DFT results

| Compound | Case | Theory | Remark | Result |
|---|---|---|---|---|
| amorphous In-Zn oxide (In:Zn = 1:2) | O atom (of a hydroxyl; neighbours Zn at 2.05 Å (which has 4 O), Zn at 2.12 Å (4 O), In at 2.25 Å (6 O); H at 0.971 Å; 0.97 Å from the defect) at interstitial H (charge +1; as a hydroxyl; nearest metals Zn at 2.4 Å, Zn at 2.5 Å, In at 2.7 Å, In at 2.7 Å and Zn at 3.0 Å) | r2SCAN | not checked against measurements; a learned potential made the glass; without the cell's charged background, about 0.2 eV higher per unit of positive charge; with the core hole its sign may differ | initial-state chemical shift of the O 1s binding energy from its mean in the defect-free film 1.23 eV; initial-state oxygen 1s core-electron binding energy minus that of the same atom without the defect 1.75 eV |
| Ge(111), with one H on each top Ge atom, after adsorbing 6.4 H per nm² | 1.25 nm² cell | HSE06//r²SCAN+rVV10 | a rebuilt layer, which a real surface needn't reach; r2SCAN+rVV10 missed its lab check on level shifts | shift of the vacuum level from the unmodified surface, relative to the potential deep in the slab 0.02 eV |
| polar orthorhombic (Pca21) HfO2 with Ho on 12.5% of the cation sites and compensating vacancies on 3.12% of the O sites | stress-free, one quasi-random Hf28Ho4O62 cell, uniform polarization reversal with oxygen crossing the cation planes, through Pbcm | LDA | the same calculation in r2SCAN+rVV10 missed its lab check; real films switch at far lower fields | E_c,int from the path's maximum slope, forward direction 23.6 MV/cm; E_c (intrinsic, max. path slope, backward) 29.8 MV/cm |
| cubic tantalum carbide | Ni–vacancy pair moving on the Ta sublattice, path: the lowest for long-range travel | PBEsol | a rival form or path lies close; it may have changed its form; not checked against measurements | E_m at -2% biaxial (001) in-plane strain, most favourable orientation 4.524 eV; E_m at +2% biaxial (001) in-plane strain, most favourable orientation 3.686 eV; activation energy for migration in the most favorable orientation, uniaxially stressed along [100] to -1% strain 4.118 eV; activation energy for migration in the most favorable orientation, uniaxially stressed along [100] to +1% strain 3.909 eV |
| bare β-Si3N4(0001) | N atom (bonded to 2 C and Hf) of intact adsorbed HfCp(NMe2)3, coverage 0.67 per nm² | HSE06 ΔSCF on r²SCAN+rVV10 geometries | not checked against measurements; the surface is metastable, as it has a lower form; partly dissociated, with a bond stretched by over 18%; at best metastable, as a reacted form is lower | core-level N 1s binding-energy shift relative to N bonded to 2 C and Hf in gaseous HfCp(NMe2)3, a mean over 3 such atoms 0.38 eV |
| BH2Cl* → BH2* + Cl* on Rh(100) | - | r²SCAN+rVV10//rev-vdW-DF2 | not checked against measurements | ΔE_r (each adsorbed species calculated separately) -1.51 eV |
| amorphous gallium zinc oxide with an atomic Ga:Zn ratio of 5:1 | O atom (bonded to 3 Ga at 1.83 to 1.89 Å) (the lower in coupling of 2 such), quenched structure 8, no defects | r2SCAN | such values missed their lab check; a learned potential made the glass | ¹⁷O QCC (C_Q) 6.11 MHz; quadrupolar asymmetry 0.39 |
| c-boron nitride | Ti in an interstitial position (Ti_i), uncharged defects, concentration 1×10^20 cm^-3 | PBEsol (partly with r²SCAN force constants) + T-matrix and Boltzmann transport | the same calculation in r2SCAN missed its lab check; from a small supercell, whose images affect the defect strongly | average defect scattering rate of 3 THz phonons from the force-constant difference alone 0.35 ns⁻¹; average defect scattering rate of 4 THz phonons from the force-constant difference alone 1.2 ns⁻¹; average defect scattering rate of 6 THz phonons from the force-constant difference alone 7.1 ns⁻¹; average defect scattering rate of 8 THz phonons from the force-constant difference alone 28 ns⁻¹; average defect scattering rate of 12 THz phonons from the force-constant difference alone 210 ns⁻¹; average defect scattering rate of 16 THz phonons from the force-constant difference alone 230 ns⁻¹ |
| amorphous In-Zn oxide (In:Zn = 5:1) | O atom (bonded to 4 In; 3.56 Å from the defect) at an O vacancy holding one H (charge -1; as H on metal; the missing O was bonded to 3 In; nearest metals In at 1.8 Å, In at 2.1 Å, In at 2.4 Å, In at 3.4 Å and In at 3.6 Å) | r2SCAN | such values missed their lab check; a learned potential made the glass; it may ionize in a larger cell; metals trap two of the electrons, and in HSE06 such forms are almost never as stable as charge +1; the sign means little, as η is near 1 | ¹⁷O QCC (C_Q) 2.74 MHz; quadrupolar asymmetry 0.95 |
| isolated Al adatom on Al(111) with 0.25 ML of Pd substituted into the surface layer | - | RPBE | the same calculation in r2SCAN+rVV10 missed its lab check on metal adatoms; the added element's arrangement is assumed | E_b of the adatom relative to the free atom (negative = bound) -2.823 eV |
| Au(111) surface, no adsorbates or surface termination groups | reaction SiH2Cl2 → SiH2Cl* + Cl* (dissociative adsorption), lateral cell area of 1.16 nm² | rev-vdW-DF2//r²SCAN+rVV10 | r2SCAN+rVV10 missed its lab check on barriers; a lower path may exist | forward reaction barrier from the adsorbed state 1.22 eV; transition-state energy relative to the separated reactants 0.85 eV; reverse activation barrier E_a(rev) 0.73 eV; max(E_j − E_i) over all states i and later states j of the reaction path 1.22 eV |
| amorphous InGaZnO_x (In/Ga/Zn molar ratio 1/4/1) | Ga atom (bonded to 5 O; 3.09 Å from the defect) at interstitial H (charge -1; as H on metal; nearest metals In at 1.8 Å, In at 3.0 Å, Ga at 3.1 Å, Ga at 3.2 Å and Ga at 3.2 Å) | HSE06 on r²SCAN geometries | such values missed their lab check; a learned potential made the glass; usually not the lowest form at this charge; includes a lasting rearrangement of the glass | ⁷¹Ga NMR quadrupolar coupling parameter C_Q -19.9 MHz |